| Compound | Space group | Case | Functional | Remark | Result |
|---|---|---|---|---|---|
| the reaction Si3H8* → SiH3SiH2SiH2* + H* on Ni/Si-terminated NiSi(010) (axes b < a < c) | - | - | harmonic transition-state theory on optB88-vdW//rev-vdW-DF2 | the same calculation in rev-vdW-DF2 missed its lab check on barriers; an adsorbate has partly split; the barrier may be too low, as DFT didn't follow the whole path | base-10 logarithm of the forward reaction rate constant in s⁻¹ at 200 °C 11.0; base-10 logarithm of the forward reaction rate constant in s⁻¹ at 300 °C 11.4; base-10 logarithm of the forward reaction rate constant in s⁻¹ at 400 °C 11.8 |
| fluorinated (-111)-oriented slab of monoclinic ZrO2 with 18.0 × 10¹⁴ fluorine atoms per cm² | - | reaction ZrCl3* + F* + HCl(g) → ZrCl4* + HF(g) at a top Zr atom (originally bonded to already come out onto the surface, 6.4 Å from its site, and has 6 F), for a reconstructed variant of the surface, lateral cell area 1.33 nm² | rev-vdW-DF2//r²SCAN+rVV10 | not checked against measurements; a state may be metastable; the surface has many rebuilt forms, and lower ones may exist; the surface is metastable, as it has a lower form | ΔE_uptake of the ligand 0.51 eV |
| hafnium | P6_3/mmc | (0001) I1 intrinsic stacking fault, normal strain of +3% across the plane (positive = tensile), σ⊥ held at the resulting value and its work included | r2SCAN | rough | dilatation normal to the fault plane 0.06 Å |
| antiparallel bilayer of boron phosphide on WS2 in AbA Cb stacking | - | atomic planes listed from the bottom, A/B/C for anions, layers strained to share one in-plane unit cell | HSE06-D3(BJ) on r²SCAN+rVV10 geometries | not checked against measurements | potential step (top vacuum minus bottom vacuum) 178.0 mV |
| Ru(acac)2(CO)2 adsorbed on Ru(0001) precovered with 12.6 Si per nm² | - | 1.59 nm² cell, acac: acetylacetonate | RPBE//rev-vdW-DF2 | the same calculation in rev-vdW-DF2 missed its lab check on clean surfaces; the surface itself rearranges; an adsorbed state may be short-lived; the layer has a lower arrangement that the search missed; the search may have missed a lower arrangement of the layer | energy of adsorption (negative = exothermic) 0.39 eV |
| dried a-SiO2 slab with a free OH coverage of 1.4 nm⁻² and strained Si exposed at the surface | - | O atom (in C4H8O; bonded to C, and to Si of the surface) of reacted butanal (inserted into a surface Si-O bond), at a coverage of 0.69/nm² | r²SCAN ΔSCF on r²SCAN+rVV10 geometries | its lab check passed, but had no case like this; one small patch, and a learned potential made the glass; the surface is metastable, as it has a lower form; other products may be lower | O 1s core-level binding energy (CLBE, from the surface's pre-adsorption vacuum level, aligned to one measured peak) 538.05 eV; O 1s BE shift from the substrate signal -0.12 eV; initial-state component of the O 1s binding energy shift with respect to the substrate line 0.14 eV; O 1s XPS shift due to final-state effects, measured from the substrate's own peak -0.26 eV |
| Sr3Ti2O7 in the Ruddlesden-Popper structure | - | (001) film clamped to the lattice of SrMoO3, space group Cmc21, the ideal Ruddlesden-Popper cell's axes a ≤ b | LDA | the same calculation in r2SCAN+rVV10 missed its lab check; functionals give different space groups; the cell is polar, so this may be a frozen ferroelectric's response; r2SCAN+rVV10 missed a lab check of how strain shifts anatase's soft mode | soft phonon frequency for polarization along a 82 cm-1; soft-mode wavenumber along b 82 cm-1; soft-mode frequency ωs in the c direction 201 cm-1; relative contribution of the soft mode to the lattice dielectric constant along a 0.36; fractional soft-mode contribution to ε_ion along b 0.36; soft-mode fraction of the ionic dielectric constant along c 0.26 |
| amorphous phase of InGaZnO4 (270 K/ps quench) | - | In atom (bonded to 6 O; 3.65 Å from the defect) at interstitial H (charge +1; as a hydroxyl; nearest metals Zn at 2.6 Å, Zn at 2.6 Å, Zn at 2.7 Å, In at 2.9 Å and Ga at 3.1 Å) | HSE06 on r²SCAN geometries | such values missed their lab check, which had only other elements; a learned potential made the glass | ¹¹⁵In NQCC (C_Q) 242 MHz |
| CH3C(CH3)CH3 on CsCl-structured RuSi(110), mixed Ru/Si termination | - | - | optB88-vdW//rev-vdW-DF2 | the same calculation in rev-vdW-DF2 missed its lab check | E_form using CH4 gas and H2 gas as references 2.13 eV |
| SiCl4 adsorbed on Si-terminated tetragonal MoSi2(112) precovered with 12.1 O per nm² | - | 1.24 nm² cell | rev-vdW-DF2 | the surface itself rearranges; the layer has a lower arrangement that the search missed; may include a further rebuilding of the surface | Bader charge on the adsorbate (net) 0.02 e; adsorption-induced work function change -0.31 eV; harmonic ν_max of the adsorbate 605 cm-1 |
| nickel monoaluminide | Pm-3m | vacancy-mediated Ni self-diffusion jump, 2.86 Å hop along (1, 0, 0) in fractional coordinates | RPBE + a wind-force scattering model | the same calculation in r2SCAN missed its lab check; its sign is often wrong in transition metals | K (= Z*w·ρ, j ∥ jump direction, negative along the electron flow) -150 μΩ-cm |
| OH-terminated amorphous Al2O3 (7.2 OH nm⁻²) | - | reaction [C2H5O]* + MoOCl4 → Cl* + [C2H5O]MoOCl3 at a full inhibitor layer of ethanol (bound by EtOH + OH* → C2H5O* + H2O; 5.4 per nm²), surface cell area 1.11 nm², p = 10 Pa | transition-state theory on rev-vdW-DF2//r²SCAN+rVV10 | not checked against measurements; from a constrained structure, not a true saddle; one patch of a glass that a learned potential made; the slab has a lower form; with estimated vibrations | lg(r_net / s⁻¹) per site, competing pathways excluded, T = 250 °C -0.3; lg(r_net / s⁻¹) per site, competing pathways excluded, T = 400 °C -0.3; lg(r_net / s⁻¹) per site, competing pathways excluded, T = 550 °C -0.2 |
| H/Si(111) surface, H-covered everywhere but the reaction site | - | reaction SiCl4(g) → SiCl3* + Cl* (dissociative adsorption) at two neighbouring top atoms (bare Si and bare Si), 1.15 nm² simulation cell | transition-state theory on RPBE//r²SCAN+rVV10 | r2SCAN+rVV10 missed its lab check on barriers | log10 of the reaction rate per free site in s⁻¹ from the gas at 1 Torr and 400 °C -4.6; log10 of the reaction rate per free site in s⁻¹ from the gas at 1 Torr and 600 °C -3.0; log10 of the reaction rate per free site in s⁻¹ from the gas at 1 Torr and 800 °C -2.0; log10 of the reaction rate per free site in s⁻¹ from the gas at 1 Torr and 1000 °C -1.3 |
| O interstitial in amorphous Ga-Zn-O (Ga:Zn = 2:1) | - | at a site where it rests at charge 0 as a peroxide ion, with O bonded to Ga at 1.89 Å, Ga at 2.00 Å, Zn at 2.45 Å, and O bonded to Zn at 1.97 Å, Ga at 2.07 Å | r2SCAN | a learned potential made the glass; not checked against measurements, and a related check on crystals missed; the RPA puts such levels lower in energy; one site in one model | (0/-2) thermodynamic transition level below the conduction band edge 1.19 eV |
| Si–N bond cleavage in the silicon nitride cluster model Si(NH2)2(OH)-NHSiH3 by HF with acetic acid in aqueous solution | - | microsolvated by 3 additional H2O, c(preassociated etchant) = 1 mol/L, associative path | LC-ωPBE-D3(BJ)/SMD//B3LYP-D4 | this method missed its lab check | G_rel of the reactant complex (RC) at 25 °C, with the infinitely separated reactants set to zero -26.8 kJ/mol; free energy of the Si–F bond-forming transition state TS1 relative to the isolated reactants at 25 °C -4.3 kJ/mol; ΔG for forming the first intermediate, an adduct, from the separate reactants at 25 °C -49.5 kJ/mol; Gibbs energy ΔG of the 2nd intermediate (addition complex) relative to the infinitely separated reactants at 25 °C -70.9 kJ/mol; G_rel of the 3rd TS (Si-O bond-forming step, T = 25 °C, zero at separated reactants) -39.5 kJ/mol; relative free energy ΔG of the adduct INT3 at 25 °C with the separated reactants as reference -62.5 kJ/mol |
| gaseous PbH4 | - | name: lead tetrahydride | CCSD(T)//ωB97X-D3(BJ) | not checked against measurements | vertical IP 11.06 eV; adiabatic IP (cation fragments into a weakly bound complex) 8.32 eV |